Compound; Symmetry; Case; Functional; Remark; Surface energy [J m-2]
Sn₇Hf₃O₂₀; P2/m, #10; (501̄) face; r2SCAN; -; 1.29
PbGe₅₁; R3, #146; (112̄0) face; r2SCAN; -; 0.89
Ru₂ScB₂; Fddd, #70; (011) face; r2SCAN; -; 2.10
Ir₁₅TbLa₁₆O₄₈; P1, #1; (100) face; r2SCAN; may be polar; 1.33
MgBaI₄; I4₁/a, #88; (101) face; r2SCAN+rVV10; -; 0.25
V₅CuBiAg₅Cs₁₂Te₂₄; P1, #1; (031̄) face; r2SCAN+rVV10; -; 0.21
Yb₃SiO; Pnma, #62; (001) face; r2SCAN+rVV10; -; 1.06
Re₂VN₂; P6₃/mmc, #194; (0001) face; r2SCAN; -; 2.64
Al₄Hg₃Li₆SiS₁₄; P3, #143; (213̄0) face; r2SCAN; -; 0.44
Rb2MgSnO4; I-4; (123) surface; r2SCAN; may be polar; 1.00
Pa₃BaN₃Te; P4/nmm, #129; (001) face; r2SCAN; -; 0.19
AlMg₂₆SbSe₂₆; F4̄3m, #216; (110) face; r2SCAN; -; 0.50